Sr2Cu2ZnO2S2 in I4/mmm; MACE-MPA-0 (machine-learned potential); formation enthalpy: -1.5 eV/atom